Computed values

crystal; symmetry; system; method; remark; substitution energy [eV]
MgCd2ZnTe4; #6; substitutional Al on the Zn site (AlZn), site fraction 1/4; DFT (LDA); doubtful: it includes the strain energy of another functional's geometry; 0.64
Pd7GaAs2Te2; #139; substitutional I on the Te site (ITe), site fraction 1/4; r2SCAN+SOC; doubtful: it includes the strain energy of another functional's geometry; 0.40
HfSeTe; P3m1; Bi substituting for Se (site 1 of 4), 1 in 16; rVV10; -; 2.57
SrPt4Ga2Al; #166; substitutional Ca on the Sr site (CaSr), site fraction 1/4; DFT-PBEsol; -; -0.01
In8P4As3Sb; #8; substitutional Sn on the In site (SnIn) (site 7 of 8), site fraction 1/16; r2SCAN+SOC; doubtful: it includes the strain energy of another functional's geometry; 1.20
HNiOCl; #8; substitutional Pd on the Ni site (PdNi), site fraction 1/9; BEEF-vdW; doubtful: it includes the strain energy of another functional's geometry; 1.38
lithium aluminum ditelluride; #122; substitutional Cd on the Al site (CdAl), site fraction 1/16; MACE-MPA-0 (machine-learned potential); -; 0.69
B2 PdAl; #221; substitutional Au on the Pd site (AuPd), site fraction 1/16; MS0; doubtful: it includes the strain energy of another functional's geometry; 0.94
ZnN2O6; #205; substitutional Ge on the N site (GeN), site fraction 1/8; DFT-PBEsol; -; -0.42
HfCoSi; #62; substitutional Nb on the Hf site (NbHf), site fraction 1/8; hybrid DFT (HSE06); doubtful: it includes the strain energy of another functional's geometry; 0.20
Mn3SnN; Pm-3m; C substituting for N, 1 in 7; DFT-PBEsol; -; 0.67
WMo2SnS8; #187; substitutional Br on the S site (BrS) (site 1 of 4), site fraction 1/24; r2SCAN+D3(BJ); -; 1.79
Ga6PAs4Sb; #25; substitutional Te on the As site (TeAs) (site 3 of 4), site fraction 1/8; DFT (r2SCAN); doubtful; 1.14
PbSnSSe; Cm; Br substituting for S (site 1 of 2), 1 in 9; DFT-PBEsol; doubtful; 0.00
FeAl6Ge2; #157; substitutional Si on the Ge site (SiGe), site fraction 1/12; MACE-MPA-0 (machine-learned potential); -; -0.02
Ti4ZnGeC2; #187; substitutional F on the C site (FC), site fraction 1/8; hybrid DFT (HSE06); -; -0.54